First-principles data

| Formula | Symmetry | Case | Theory | Remark | Result |
|---|---|---|---|---|---|
| ZrS3 | P21/m | +1% uniaxial strain along [100] | rVV10 | - | volume 21.5 Å³ per atom |
| Ta4Cr3 | P6/mmm | - | BEEF-vdW | without LO-TO splitting | highest zone-center phonon frequency 304 cm⁻¹ |